Simulation summary

Crystal	Space group	System	Theory	Remark	Result
tetragonal intermetallic TaPd$_8$	I4/mmm	point defect $\mathrm{He_{i}}$	r2SCAN meta-GGA	in a cell of 18 atoms	binding energy (BE) of one additional He atom -3.37 eV; relaxation volume of one He interstitial 12.7 Å^3
monoclinic barium aluminum germanide Ba$_2$AlGe$_2$(1 1 1) surface	C2/m	-	r2SCAN meta-GGA	-	E$_{vac}$ − E$_F$ 2.1 eV
orthorhombic titanium palladium silicide TiPdSi	Pnma	-	r2SCAN meta-GGA	-	mean formation energy of a set of vacancies 2.22 eV
Li7NbO6	R3	(0001) surface	r2SCAN meta-GGA	on the second side of (0001), C next to Li, H to O	r2SCAN dissociative adsorption energy of CH$_4$ (adjacent fragments) 0.87 eV
tetragonal GeIn$_2$S	I-42d	-	HSE06+D3	-	magnetic moment 0.0 μ_B/atom
triclinic Cd$_{15}$CrN$_{32}$Si$_{16}$	P1	-	r2SCAN meta-GGA	-	B$_0$ 191 GPa
monoclinic AuO$_{12}$S$_4$Zn$_{15}$	Cm	-	HSE06 hybrid DFT	-	calculated E$_{gap}$ 1.3 eV
tetragonal intermetallic SrScPt	P4/nmm	-	r2SCAN meta-GGA	-	shear elastic modulus 13 GPa; elastic modulus 36 GPa
ZnNiGeO4	P4122	(001) surface	r2SCAN+U	-	surface energy 1.3 J/m2
triclinic Cs$_2$N$_4$NiO$_{12}$	P-1	-	HSE06 hybrid DFT	-	calculated smallest direct band-gap energy E$_g$,dir 4.97 eV; calculated E$_g$ (with SOC) 4.94 eV
monoclinic As$_2$O$_8$Pb$_3$	P2$_1$/c	-	r2SCAN meta-GGA	-	shear elastic modulus 25 GPa; elastic modulus 64 GPa
tetragonal intermetallic Ta$_3$Ga$_2$	P4/mbm	spin-restricted	r2SCAN meta-GGA	-	atomic volume 16 Å^3/atom
orthorhombic intermetallic Ca$_6$Pb$_5$	Ibam	-	r2SCAN+rVV10	-	average surface energy γ$_{avg}$ of the Wulff particle 0.70 J/m2; Wulff area fraction of the main facet family 24 %; flatness of the equilibrium crystal shape 1.258; elongation ratio of the Wulff shape 1.04; sphericity of the Wulff shape 0.95; E$_f$ of a 5 nm nanoparticle -0.453 eV atom⁻¹
tetragonal erbium tantalum silicide ErTaSi	P4/nmm	-	GGA-PBEsol	-	atomic volume 20 Å^3/atom
monoclinic Cd(C$_5$H$_3$O$_2$N$_2$)(N$_3$)	P2$_1$/c	-	r2SCAN meta-GGA	-	B$_0$ 13 GPa
orthorhombic intermetallic BaPtBi(0 1 0) surface	Pnma	-	r2SCAN+rVV10	-	E$_{vac}$ − E$_F$ 3.1 eV